DFT results

Crystal, Symmetry, Case, Theory, Remark, Isotropic hyperfine coupling constant of ¹⁷⁷Hf [MHz], ¹⁷⁷Hf anisotropic hyperfine parameter b (A∥ = a + 2b) [MHz]
monoclinic HfO₂, -, "defect pair of Sc replacing Hf and Zr replacing Hf (ScHf–ZrHf), charge 0, spin 1/2, about C1 symmetry, nucleus: Hf with 7 O at 2.03 to 2.21 Å, 2.14 Å from the atom with the most spin", PBEsol on HSE06 geometries, the isotropic part lacks core polarization, -13.0, -0.40
Hf1 O4 Zr1, Pc, "defect pair of Al replacing Zr and Y replacing Zr (AlZr–YZr), polar orthorhombic phase, Hf and Zr in alternate (001) planes, charge -1, spin 1/2, about C1 symmetry, nucleus: Hf with 7 O at 2.03 to 2.30 Å, 2.3 Å from the atom with the most spin", DD-PBE0 on HSE06 geometries, this charge is never the stable one; the isotropic part lacks core polarization, -9.24, -0.24